Computed values

formula & system & method & remark & lower limit of the log10 uptake rate ratio (H-terminated Si/SiOCH) at 250 °C & lower limit of the log10 uptake rate ratio (H-terminated Si/SiOCH) at 400 °C & lower limit of the log10 uptake rate ratio (H-terminated Si/SiOCH) at 550 °C & upper limit at 250 °C of log10(uptake rate on H-terminated Si / uptake rate on SiOCH) & upper limit at 400 °C of log10(uptake rate on H-terminated Si / uptake rate on SiOCH) & upper limit at 550 °C of log10(uptake rate on H-terminated Si / uptake rate on SiOCH) \\
\hline
Si(100)-(2×1), with one H on each dimer atom versus methylated amorphous SiO2 (a model of SiOCH), with 2.8 Si-CH3 and 1.4 OH per nm² & initial uptake of SiH2I2 after the inhibitor (dimethylamino)trimethylsilane (100 Pa; a full layer wherever it stays), at 10 Pa precursor & transition-state theory on r²SCAN+rVV10 (no better than guessing on published processes) & this method missed its lab check on sticking probabilities; first steps on ideal surfaces, not a film's selectivity; one patch of a glass that a learned potential made; the limits are for a further step that takes 1 s or no time; the slab may have a lower form; this approach missed its lab check on selectivity; uptake on H-terminated Si is rough; uptake on SiOCH may be too low & -2.8 & -2.0 & -1.4 & -1.0 & -0.5 & -0.2 \\